Calculated properties

transition-state theory on PBE0-D3(BJ) run on gas-phase reaction GaH2(OH) → GaH + H2O (remark: not checked against measurements) finished: log10 k∞ (s⁻¹) at 200 °C = -12.0, log10 k∞ (s⁻¹) at 300 °C = -7.5, log10 k∞ (s⁻¹) at 400 °C = -4.3
HSE06 + transition-state theory with r2SCAN prefactors run on a-In-Ga-Zn-O (In:Ga:Zn = 1:4:1) containing an H_i defect, mean over samples (remark: a learned potential made the glass; the activation energy is too high, to judge by measurements) finished: Ea(D) of the defect (q = +1, 100–400 °C) = 1.39 eV
r2SCAN run on polar o-ZrO₂ with 6.25% of the cations replaced by In and 1.56% of the O sites left vacant as compensation, (111) thin film under +2% biaxial strain, one quasirandom Zr₃₀In₂O₆₃ supercell (remark: not checked against measurements) finished: mean static relative permittivity at constant strain = 29.2, film k value (static, out-of-plane, fixed strain) = 27.9, average high-frequency dielectric constant ε∞ = 4.96, ε11^S (static, a = long axis) = 22.2, strain-clamped static dielectric constant εbb = 30.7, εcc(0) at fixed strain, c being the polar axis = 34.8
ωB97M-V/SMD//B3LYP-D4 run on intermediate in the aqueous cleavage of the Ga-P bond of Ga(OH)2(H2O)-PH2 (a cluster model of GaP) by acid hydrolysis with H3O⁺, 6 further explicit waters, etchant at 1 mol/L, hydrolysis; at this point: with the bond whole and no new group other than water on the metal finished: Ga-P WBO (bond to leaving group) = 0.44, IAO charge on the central Ga atom = 1.24 e, charge of the departing P atom in the intrinsic atomic orbital basis = 0.22 e
r2SCAN + Landauer transport run on chlorine occupying ruthenium sites at a Σ7 (321)/[-111] symmetrical tilt boundary in RuAl with the CsCl structure, segregant areal density 3.0 nm^-2 (remark: this method missed its lab check on pure metals' clean boundaries; the solute changed the boundary's structure; may not be converged) finished: solute contribution to the specific grain boundary resistance = 0.94 fΩ m², Sharvin-corrected specific resistance = 2.06 fΩ m², mean electron reflection probability = 73.8 %, area-normalised Landauer conductance, G/A = 0.3589 ×10¹⁵ S/m²
rev-vdW-DF2 with HSE06 band edges run on β-SiC, interstitial Pt (Ptᵢ), chemical potentials referenced to the elemental phases (remark: a lower state may be missing; not checked against measurements) finished: E_form (EF at midgap) = 8.49 eV, stable charge state q at midgap EF = 1 e
a mean-field microkinetic model on r2SCAN+rVV10//rev-vdW-DF2 (worse than guessing on published processes) run on Rh thermal ALD on the Rh(211) surface with Rh(acac)3 as the precursor and H₂ as the co-reactant, doses: 10 Pa for 2 s then 100 Pa for 10 s, with 5 s purges, acac: acetylacetonate (remark: this model missed its lab check; every site acts as a step edge in the model; the model has no sink for the precursor's carbon, so any that stays limits growth; no sign that the precursor is stable; saturation is unsure, as dense layers rebuild the surface; the slab's lower magnetic state isn't used) finished: ALD window upper limit (scan range 50–400 °C) = 400 °C
ωB97X-D3(BJ) run on transition state of the gas-phase reaction MoOF4 + SiH(NH2)3 → MoH(OSi(NH2)3)F4, singlet path; second reactant: a molecular model of a hydride on nitride; surface modeled: silicon nitride (remark: another of the model's groups binds in the highest saddle, which may lie too low) finished: magnitude of the imaginary vibrational frequency = 239 cm^-1, Mo–N distance for the extra bond between the two reactants = 2.27 Å, Mayer bond order for the additional inter-reactant Mo-N bond = 0.53, Mo–Si distance for the extra bond between the two reactants = 2.65 Å, Mayer bond order for the additional inter-reactant Mo-Si bond = 0.32, net Hirshfeld charge on the first reactant moiety = -0.33 e
harmonic transition-state theory on r2SCAN+rVV10//rev-vdW-DF2 run on reaction Sc(CH3NC(CH3)NCH2)(Me-amd)2* → Sc(Me-amd)2* + CH3NC(CH3)NCH2* on Sc/Si-terminated ScSi(010) (axes c < a < b), Me-amd: N,N'-dimethylacetamidinate (remark: the same calculation in rev-vdW-DF2 missed its lab check on barriers; the program warned about an electronic state) finished: 200 °C forward rate constant, log10(k/s⁻¹) = 3.6, 300 °C forward rate constant, log10(k/s⁻¹) = 5.0, 400 °C forward rate constant, log10(k/s⁻¹) = 6.0, log10 of the reverse reaction rate per site in s⁻¹ at unit coverages and 300 °C = 2.5
rev-vdW-DF2 run on SiF₄ adsorbed at the Ni-terminated (100) face of δ-Ni₂Si, with axes b < a < c (remark: this method missed its lab check) finished: adsorption energy ΔE_ads (exothermic negative) = -0.26 eV, energy of formation from HF(g), SiH₄(g) and H₂(g) = -5.41 eV
LAK on r2SCAN geometries run on amorphous InGaZnO4 of low density (5.53 g/cm³), O atom (bonded to 1 In, 1 Ga and 1 Zn; 1.81 Å from the defect) at interstitial H (charge +1; as a hydroxyl; nearest metals In at 2.6 Å, In at 2.6 Å, Ga at 2.8 Å, Zn at 3.1 Å and In at 3.1 Å) (remark: such values missed their lab check; a learned potential made the glass; includes a lasting rearrangement of the glass) finished: ¹⁷O quadrupole coupling constant (C_Q) = -4.46 MHz
ωB97M-V//ωB97X-D3(BJ) run on gas-phase dissociative electron attachment e⁻ + TeH(OMe) → TeH + OCH3⁻ (remark: not checked against measurements) finished: minimum energy thermochemically required for the reaction at 0 K = 0.46 eV
r2SCAN run on amorphous In-Ga oxide (In:Ga = 3:1), O atom (bonded to 3 In; 2.71 Å from the defect) at an O vacancy holding two H (charge 0; as two H on metals; the missing O was bonded to 2 In and 2 Ga; nearest metals Ga at 2.1 Å, In at 2.1 Å, Ga at 2.2 Å, In at 2.5 Å and Ga at 3.3 Å) (remark: such values missed their lab check; a learned potential made the glass) finished: ¹⁷O quadrupole coupling constant (C_Q) = -4.22 MHz, electric field gradient asymmetry parameter = 0.82
transition-state theory on r2SCAN+rVV10 run on clean (111) facet of Cu, pyrrole adsorbed, at a gas pressure of 10 Pa, in a 0.88 nm² simulation cell finished: log10 of the equilibrium fractional coverage by the intact molecule at 250 °C, ignoring reactions = -3.8
vdW-DF2 run on AlMeCl2 adsorbed on bare cubic TaN(100), distorted, molecular adsorption, coverage 0.65 nm⁻² (remark: the same calculation in r2SCAN+rVV10 missed its lab check; the thin slab distorts; counts from the monomer, though the vapour can be largely dimers; the surface is metastable, as it has a lower form) finished: adsorbate binding energy Eb (more negative = stronger binding) = -2.46 eV
RPBE on rescaled r2SCAN geometries (VASP) run on Ru (Fm-3m), interstitial C at the intrinsic stacking fault on (111) (remark: not checked against measurements) finished: ΔE_seg, most favourable site in the fault, negative values favouring segregation = 0.926 eV, minimum segregation energy among sites near the fault, negative if attractive = 0.091 eV